DFT results

At the PBE+D3 level, Bi substituting for Te (site 2 of 3) in a sheet of Sb4Se3Te3 (16.7% Bi) (remark: doubtful) shows a total spin magnetic moment of the cell of 0.000 Bohr magnetons and a maximum site-projected spin moment of 0.000 Bohr magnetons.
At the PBE level, the B11 TiCu(100) surface (4.6 Å slab) shows a D(EF) of 0.909 states/eV per atom.